Calculated properties

Crystal & Space group & Case & Method & Remark & Result \\
\hline
HfMoS$_{3}$Te & P3m1 & biaxial ε$_{∥}$ = -0.8%, (0001) plane & r²SCAN & - & DOS within ~0.2 eV of E$_{F}$ 0.293 states/eV per atom \\
BeMn$_{3}$Se$_{4}$ & R3m & - & r²SCAN & not the ground state & formation energy -0.84 eV atom⁻¹ \\